Computed values

crystal & case & theory & remark & surface-normal component of the infrared intensity per cell [km/mol] \\
\hline
Si(100)-(2×1), with one H on each dimer atom & band of the antisymmetric C-H stretch of CH2 bonded to C and Si (mixed with the antisymmetric C-H stretch of CH2 bonded to two C; one mode per cell) at the reacting site after the step Si-H* + Si(nPr)(OMe)3 → Si-Si(nPr)(OMe)2* + MeOH, 1.2 nm² cell & DFT-PBEsol & not checked against measurements; the product may have lower forms & 3.3 \\
α-cristobalite SiO2(101) with 4.9 single silanols per nm² & band of the bend of CH bonded to two C and Hf (the highest in wavenumber of 5 such; 2 modes per cell) at the reacting site after the step O-H* + Hf(MeCp)2Me(OMe) → O-Hf(MeCp)2(OMe)* + CH4, 1.6 nm² cell & rev-vdW-DF2 & not checked against measurements; the product may have lower forms & 2.2 \\